Crystal	System	Method	Remark	Result
gaseous SiCl4	name: silicon tetrachloride	r2SCAN-D4//ωB97X-D3(BJ)	-	IE_ad 11.12 eV
gaseous GeH2Br2	name: dibromogermane	B2GP-PLYP-D3(BJ)//ωB97X-D3(BJ)	not checked against measurements	IE_ad 10.06 eV; adiabatic electron affinity EA_ad 1.19 eV; negative-ion vertical detachment energy 2.90 eV
gaseous SI	name: sulfur monoiodide	r2SCAN-D4//ωB97X-D3(BJ)	-	IE_ad 8.89 eV
gaseous CH2NMe2	name: dimethylaminomethyl radical	ωB97M-V//ωB97X-D3(BJ)	-	IE_ad 5.52 eV
gaseous YH(OH)	name: hydrido(hydroxo)yttrium	ωB97M-V//ωB97X-D3(BJ)	not checked against measurements	IE_ad 5.81 eV
gaseous RhH2Cl	name: chlorodihydridorhodium	CCSD(T)//ωB97X-D3(BJ)	not checked against measurements; a species has a lower, rearranged form; a ground state's spin is unsure	adiabatic ionization energy (AIE) including structural rearrangement of the cation 9.33 eV
gaseous Rh(CO)2	name: dicarbonylrhodium	ωB97M-V//ωB97X-D3(BJ)	not checked against measurements; a ground state's spin is unsure	IE_ad 7.66 eV
gaseous SiF2(dmp)	name: (3-dimethylaminopropyl)difluorosilicon	ωB97M-V//ωB97X-D3(BJ)	not checked against measurements	IE_ad 4.33 eV
gaseous GaH2I	name: dihydridoiodogallium	B2GP-PLYP-D3(BJ)//ωB97X-D3(BJ)	not checked against measurements	IE_ad 9.23 eV; adiabatic electron affinity EA_ad 0.88 eV
gaseous SbCl2(NHMe)	name: dichloro(methylamido)antimony	B2GP-PLYP-D3(BJ)//ωB97X-D3(BJ)	not checked against measurements; the ion is at best metastable	IE_ad 8.66 eV
gaseous SiHPh	name: hydrido(phenyl)silicon	ωB97M-V//ωB97X-D3(BJ)	not checked against measurements	IE_ad 7.91 eV
gaseous H2S	name: hydrogen sulfide	B2GP-PLYP-D3(BJ)//ωB97X-D3(BJ)	not checked against measurements	IE_ad 10.29 eV
gaseous HfCl3(OH2)	name: aquatrichlorohafnium	ωB97M-V//ωB97X-D3(BJ)	not checked against measurements	IE_ad 6.09 eV
gaseous ZnMeI	name: iodo(methyl)zinc	B2GP-PLYP-D3(BJ)//ωB97X-D3(BJ)	not checked against measurements	IE_ad 9.26 eV; adiabatic electron affinity EA_ad 0.34 eV
gaseous GeBr4	name: germanium tetrabromide	ωB97M-V//ωB97X-D3(BJ)	not checked against measurements	IE_ad 10.28 eV; vertical first electron affinity 1.27 eV; adiabatic electron affinity EA_ad 2.26 eV; negative-ion vertical detachment energy 3.44 eV
gaseous TiCl2I	name: dichloroiodotitanium	B2GP-PLYP-D3(BJ)//ωB97X-D3(BJ)	not checked against measurements	IE_ad 8.35 eV; adiabatic electron affinity EA_ad 2.18 eV
gaseous Se(OH)(OiPr)	name: hydroxo(isopropoxo)selenium	CCSD(T)//ωB97X-D3(BJ)	not checked against measurements; the ion is at best metastable	IE_ad 8.27 eV
gaseous Co(NMe2)2	name: bis(dimethylamido)cobalt	PBE0-D3(BJ)//ωB97X-D3(BJ)	not checked against measurements; a ground state's spin is unsure	IE_ad 6.62 eV
gaseous PBr3	name: phosphorus tribromide	CCSD(T)//ωB97X-D3(BJ)	not checked against measurements	IE_ad 9.37 eV; vertical first electron affinity 0.30 eV; adiabatic electron affinity EA_ad 1.67 eV; negative-ion vertical detachment energy 3.51 eV
gaseous ZnMe(NMe2)	name: (dimethylamido)(methyl)zinc	PBE0-D3(BJ)//ωB97X-D3(BJ)	not checked against measurements; a structure keeps a stray imaginary mode	IE_ad 7.20 eV
gaseous Ti(SH)	name: (sulfanyl)titanium	B2GP-PLYP-D3(BJ)//ωB97X-D3(BJ)	not checked against measurements	IE_ad 6.63 eV; vertical first electron affinity 1.00 eV; adiabatic electron affinity EA_ad 1.06 eV; negative-ion vertical detachment energy 1.09 eV
gaseous Ni(NH2)	name: amidonickel	ωB97M-V//ωB97X-D3(BJ)	not checked against measurements; the double hybrid and the other functionals disagree	IE_ad 7.58 eV
gaseous VI3	name: vanadium triiodide	B2GP-PLYP-D3(BJ)//ωB97X-D3(BJ)	not checked against measurements; an electronic state is unsure; spin-contaminated	IE_ad 7.74 eV
gaseous RhO(OH)2	name: dihydroxooxorhodium	r2SCAN-D4//ωB97X-D3(BJ)	not checked against measurements; a ground state's spin is unsure	IE_ad 9.76 eV; adiabatic electron affinity EA_ad 1.77 eV; negative-ion vertical detachment energy 1.88 eV